Simulation summary

- Fr₂PtH₂(100) surface (I4/mmm), 6.6 Å film: HISS E_vac − EF 2.57 eV
- BaSr5Mg4 (P4/mmm), neutral Sr interstitial, 40-atom cell, from the pure elements: r2SCAN+SOC (remark: doubtful: it includes the strain energy of another functional's geometry) formation energy 1.58 eV
- Sr4Te3Se5 (P1): rev-vdW-DF2 (remark: doubtful: the gap is so narrow that the bands may be inverted) electron effective mass m* 0.15 m₀
- Ba₅V₅O₁₄ (P3̄m1): DFT (LDA) density of electronic states g(E) within roughly 0.4 eV on either side of the Fermi level 0.394 states/eV per atom, spin polarization near the Fermi level 36.74 %, largest local magnetic moment (spin contribution) 1.623 μ_B
- Ba2Nb2O7 (C2/m): DFT-PBEsol (remark: without LO-TO splitting) highest optical phonon frequency at Γ 880 cm-1
- Zr₂Pd₂InSb (I4̄2d), copper atom occupying a palladium lattice site (CuPd), 1 in 8: BEEF-vdW calculated largest energy gap near the Fermi level 0.294 eV, calculated E_gap (HOMO-LUMO) 0.000 eV
- Sr₂HfTe₄(100) surface (Pbam), 8.2 Å film: DFT-PBEsol surface formation energy 0.57 J/m^2
- SrAg₂Te₂(010) surface (C2/c), 8.8 Å film: optPBE-vdW (remark: doubtful: it includes the strain energy of another functional's geometry) surface formation energy 0.55 J/m^2
- W₂SeTe₃ (Cm): optB88-vdW reciprocal of the direction-averaged inverse hole effective mass 1.177 m₀
- Ba₄SnPbBi₅ (Pm): r2SCAN+rVV10+SOC (remark: doubtful: it includes the strain energy of another functional's geometry) enthalpy of formation -0.82 eV atom⁻¹
- SnAsTe3, sheet: r2SCAN+SOC density of electronic states g(E) within roughly 0.4 eV on either side of the Fermi level 0.420 states/eV per atom
- MgV₂Cl₆ (C2/m), sheet, 1 layer: DFT (r2SCAN) (remark: not the ground state) magnetic moment per atom 0.67 Bohr magnetons per atom
- CaAg2S2 (P-3m1), (11-20) surface, 8.3 Å film: LDA+SOC ionization potential (IP) 4.82 eV
- NaBeP (P-6m2), (11-20) surface, 14.6 Å film: DFT (r2SCAN) calculated bandgap 0.82 eV
- BaAuAl₆ (P4/mmm), neutral gold antisite on the aluminum site (AuAl) (5-fold site), 32-atom cell: DFT (r2SCAN) density of electronic states g(E) within roughly 0.4 eV on either side of the Fermi level 0.252 states/eV per atom
- Cd₃HgTe₄(112̄0) surface (P3m1), 6.9 Å film: DFT (LDA) ionization potential (IP) 5.61 eV
- Co₂PtNi(100) surface (I4/mmm), 5.4 Å film: r2SCAN+rVV10 magnetic moment per atom 1.35 Bohr magnetons per atom
- MnCuIn₂ (P4/mmm): HISS (remark: doubtful: it relaxed to a cell whose proportions differ from the given one's by over 8%) bulk modulus B0 62 GPa
- MgAu₃Cu (C2/c), lead atom occupying a magnesium lattice site (PbMg), 1 in 6: WC density of electronic states g(E) within roughly 0.4 eV on either side of the Fermi level 0.280 states/eV per atom
- HfPtNiZn(100) surface (I4̄m2), 5.9 Å film: DFT (r2SCAN) calculated bandgap 0.00 eV
- rock-salt chromium mononitride(001) surface (Fm3̄m), 18.2 Å film: r2SCAN+rVV10 (remark: not the ground state) E_vac − EF 3.78 eV
- MgCdZn₂S₄ (I4̄2m), copper atom occupying a zinc lattice site (CuZn), 1 in 8: DFT (r2SCAN) substitution energy E_sub 2.06 eV
- Sb2OS2 (Cmc21), (110) surface, 3.7 Å film: hybrid DFT (HSE06) calculated bandgap 2.30 eV
- YRhGe (Pnma): HISS calculated bandgap 0.00 eV